A neutral Ge interstitial in GeBi<sub>4</sub>Te<sub>7</sub> [No. 164] (36-atom supercell) was studied in DFT-LDA, where its net μ<sub>spin</sub> per cell equals 0.001 μB and its largest local magnetic moment (spin contribution) equals 0.000 μB.
Cu at the Zn position (next to 3 S and 1 Se) in Zn<sub>2</sub>SSe [No. 156] (+3% (0001) epitaxial strain, dopant fraction 1/18) was studied in DFT (PBE) (remark: doubtful), where its net μ<sub>spin</sub> per cell equals 0.262 μB and its largest local magnetic moment (spin contribution) equals 0.114 μB.